YTiAl [P4/nmm] by DFT-PBEsol -> bulk modulus K 74 GPa
hexagonal cesium rubidium scandium oxide (CsRbSc2O4) [P-6m2, No. 187] by MACE-MPA-0 (machine-learned potential) -> bulk modulus K 95 GPa
SrCaAuAg [F-43m] by DFT-PBEsol -> bulk modulus K 44 GPa
trigonal ordered Sn0.0625Ge0.75Si0.1875 [P3m1, No. 156] by DFT-PBEsol -> bulk modulus K 69 GPa
monoclinic calcium lead gallium oxide (CaPbGa2O5) [Cm, No. 8] by MACE-MPA-0+D3(BJ) (machine-learned potential) -> bulk modulus K 118 GPa
CuHg2GaS4 [I-4] by PET-OMAD-S (machine-learned potential) -> bulk modulus K 69 GPa
hexagonal cesium potassium palladium silicide (CsKPdSi2) [P-6m2, No. 187] by rev-vdW-DF2 -> bulk modulus K 20 GPa
orthorhombic zirconium tantalum nitride (Zr3TaN4) [Pmm2, No. 25] by PET-OMat-S (machine-learned potential) -> bulk modulus K 252 GPa
tetragonal intermetallic V3Au2 [I4/mmm, No. 139] by DFT-PBEsol -> bulk modulus K 194 GPa
orthorhombic intermetallic BaCa2Zn2 [Cmmm, No. 65] by MACE-MPA-0 (machine-learned potential) (remark: doubtful: it relaxed to a cell whose proportions differ from the given one's by over 8%) -> bulk modulus K 19 GPa
CaMg2As2O8 [P-3] by DFT-HSE06 -> bulk modulus K 80 GPa
Y2InSe [R-3m] by PET-MAD-S 1.6 (machine-learned potential) -> bulk modulus K 64 GPa